Calculated properties

MACE-MPA-0 (machine-learned potential) predicts that CdHgSTe in R3m has a shear modulus (Hill average) of 13.13 GPa, a Young's modulus (Hill average) of 35.28 GPa, an elastic constant C11 of 61.11 GPa, an elastic constant C12 of 29.26 GPa, an elastic constant C13 of 24.21 GPa and an elastic constant C33 of 60.66 GPa.
GGA-PBEsol predicts that NiAs-type LaI (11-20) (4.0-Å-thick slab) (remark: doubtful: it includes the strain energy of another functional's geometry) has a surface energy of 0.8 J/m2.